Simulation summary

- Mg3VO4 (R-3m): r²SCAN V/N 9.4 Å³ per atom
- K2FeAlO4 (Pc): r2SCAN+U V/N 15.3 Å³ per atom